Simulation summary

When triclinic C<sub>8</sub>H<sub>24</sub>AlGe<sub>2</sub>P in P-1, No. 2 is calculated with r2SCAN+rVV10 shifted to the HSE06 gap, the refractive index in the long-wavelength limit is 1.70, the ε<sub>inf</sub> is 2.90, the refractive index at 589 nm is 1.73, the zero-frequency electronic birefringence Δn(0) is 0.040, the birefringence at a wavelength of 589 nm is 0.045 and the Abbe no. is 33.
We ran r2SCAN shifted to the HSE06 gap on orthorhombic Ba<sub>4</sub>CaZr<sub>5</sub>O<sub>15</sub> (barium calcium zirconium oxide) in Cmmm, No. 65 and found that its refractive index in the long-wavelength limit is 2.03, its ε<sub>inf</sub> is 4.11, its refractive index at 589 nm is 2.07, its zero-frequency electronic birefringence Δn(0) is 0.001, its birefringence at a wavelength of 589 nm is 0.001 and its Abbe no. is 36.
When monoclinic LaK<sub>3</sub>P<sub>2</sub>S<sub>8</sub> in P2<sub>1</sub>/c, No. 14 is calculated with r2SCAN+rVV10 shifted to the HSE06 gap, the refractive index in the long-wavelength limit is 2.08, the ε<sub>inf</sub> is 4.34, the refractive index at 589 nm is 2.16, the zero-frequency electronic birefringence Δn(0) is 0.021, the birefringence at a wavelength of 589 nm is 0.031 and the Abbe no. is 20.
We ran r2SCAN shifted to the HSE06 gap on orthorhombic MgTa<sub>2</sub>S<sub>4</sub> (magnesium tantalum sulfide) in Imm2, No. 44 and found that its refractive index in the long-wavelength limit is 3.32, its ε<sub>inf</sub> is 11.1, its refractive index at 589 nm is 4.61, its zero-frequency electronic birefringence Δn(0) is 0.652, its birefringence at a wavelength of 589 nm is 2.232 and its threshold energy for direct absorption of 1 per micrometer is 1.82 eV.
We ran r2SCAN+rVV10 shifted to the HSE06 gap on monoclinic C<sub>2</sub>H<sub>4</sub>K<sub>2</sub>N<sub>8</sub>O<sub>2</sub> in P2<sub>1</sub>/c, No. 14 and found that its refractive index in the long-wavelength limit is 1.67, its ε<sub>inf</sub> is 2.80, its refractive index at 589 nm is 1.70, its zero-frequency electronic birefringence Δn(0) is 0.202, its birefringence at a wavelength of 589 nm is 0.220 and its Abbe no. is 36.
We ran r2SCAN+rVV10 shifted to the HSE06 gap on K2SeS2 in Cmc21 and found that its refractive index in the long-wavelength limit is 2.17, its ε<sub>inf</sub> is 4.71, its refractive index at 589 nm is 2.44, its zero-frequency electronic birefringence Δn(0) is 0.539, its birefringence at a wavelength of 589 nm is 0.802 and its threshold energy for direct absorption of 1 per micrometer is 2.05 eV.
When tetragonal Sr<sub>2</sub>BiCoO<sub>6</sub> (strontium bismuth cobalt oxide) in I4/m, No. 87 is calculated with r2SCAN+U shifted to the HSE06 gap, the refractive index in the long-wavelength limit is 2.33, the ε<sub>inf</sub> is 5.45, the refractive index at 589 nm is 2.57, the zero-frequency electronic birefringence Δn(0) is 0.164, the birefringence at a wavelength of 589 nm is 0.239 and the threshold energy for direct absorption of 1 per micrometer is 2.64 eV.
When monoclinic CoNiP<sub>2</sub>O<sub>7</sub> in C2, No. 5 is calculated with r2SCAN+U shifted to the HSE06 gap, the refractive index in the long-wavelength limit is 1.73, the ε<sub>inf</sub> is 3.00, the refractive index at 589 nm is 1.75, the zero-frequency electronic birefringence Δn(0) is 0.025, the birefringence at a wavelength of 589 nm is 0.026 and the Abbe no. is 58.
When triclinic KFe<sub>2</sub>Al<sub>3</sub>Si<sub>2</sub>O<sub>12</sub>H<sub>2</sub> in P1, No. 1 is calculated with r2SCAN+U shifted to the HSE06 gap, the refractive index in the long-wavelength limit is 1.64, the ε<sub>inf</sub> is 2.70, the refractive index at 589 nm is 1.66, the zero-frequency electronic birefringence Δn(0) is 0.012, the birefringence at a wavelength of 589 nm is 0.015 and the Abbe no. is 54. As measured, KFe2Al3Si2O12H2 (siderophyllite, C2/m) has a size of the birefringence of 0.05.
We ran r2SCAN+rVV10 shifted to the HSE06 gap on orthorhombic Ba<sub>2</sub>BiInTe<sub>5</sub> (barium bismuth indium telluride) in Cmc2<sub>1</sub>, No. 36 and found that its refractive index in the long-wavelength limit is 3.10, its ε<sub>inf</sub> is 9.58, its refractive index at 589 nm is 3.81, its zero-frequency electronic birefringence Δn(0) is 0.248, its birefringence at a wavelength of 589 nm is 0.683 and its threshold energy for direct absorption of 1 per micrometer is 1.59 eV.
When monoclinic Na<sub>3</sub>Cd<sub>2</sub>UO<sub>6</sub> (sodium cadmium uranium oxide) in C2/m, No. 12 is calculated with r2SCAN+U shifted to the HSE06 gap, the refractive index in the long-wavelength limit is 1.92, the ε<sub>inf</sub> is 3.69, the refractive index at 589 nm is 1.96, the zero-frequency electronic birefringence Δn(0) is 0.075, the birefringence at a wavelength of 589 nm is 0.082 and the Abbe no. is 30.
We ran r2SCAN shifted to the HSE06 gap on rhombohedral AgSbS<sub>2</sub>O<sub>8</sub> in R-3, No. 148 and found that its refractive index in the long-wavelength limit is 1.90, its ε<sub>inf</sub> is 3.61, its refractive index at 589 nm is 1.94, its zero-frequency electronic birefringence Δn(0) is 0.022, its birefringence at a wavelength of 589 nm is 0.023 and its Abbe no. is 30.
When monoclinic C<sub>2</sub>HAgN<sub>4</sub>O<sub>2</sub> in P2<sub>1</sub>/c, No. 14 is calculated with r2SCAN+rVV10 shifted to the HSE06 gap, the refractive index in the long-wavelength limit is 1.97, the ε<sub>inf</sub> is 3.87, the refractive index at 589 nm is 2.07, the zero-frequency electronic birefringence Δn(0) is 0.418, the birefringence at a wavelength of 589 nm is 0.486 and the Abbe no. is 9.4.
When monoclinic EuYF<sub>5</sub> (europium yttrium fluoride) in C2/c, No. 15 is calculated with r2SCAN shifted to the HSE06 gap, the refractive index in the long-wavelength limit is 1.58, the ε<sub>inf</sub> is 2.51, the refractive index at 589 nm is 1.60, the zero-frequency electronic birefringence Δn(0) is 0.014, the birefringence at a wavelength of 589 nm is 0.015 and the Abbe no. is 39.
We ran r2SCAN shifted to the HSE06 gap on Na2PaNpO6 in P21/c and found that its refractive index in the long-wavelength limit is 1.99, its ε<sub>inf</sub> is 3.95, its refractive index at 589 nm is 2.04, its zero-frequency electronic birefringence Δn(0) is 0.052, its birefringence at a wavelength of 589 nm is 0.057 and its Abbe no. is 26.
We ran r2SCAN+rVV10 shifted to the HSE06 gap on Na2TlInCl6 in R3 and found that its refractive index in the long-wavelength limit is 1.78, its ε<sub>inf</sub> is 3.17, its refractive index at 589 nm is 1.82, its zero-frequency electronic birefringence Δn(0) is 0.011, its birefringence at a wavelength of 589 nm is 0.011 and its Abbe no. is 28.